First-principles data

| crystal | system | functional | remark | ΔE_seg, most stable site, referenced to the like site in bulk CuAl2 (negative for binding) [eV] |
|---|---|---|---|---|
| S substituting for Cu at the (101)[010] symmetric tilt grain boundary in θ-CuAl2 | solute coverage 1.08 atoms/nm² | RPBE | not checked against measurements; a lower structure of the clean boundary exists | -0.52 |